Simulation summary

When Ga2Se3 in Pnma is calculated with mBEEF (remark: doubtful: it includes the strain energy of another functional's geometry), the formation energy is -0.52 eV per atom. In experiments on Ga2Se3 (phase not stated), the formation enthalpy is -406 kJ/mol (298 K, emf cell).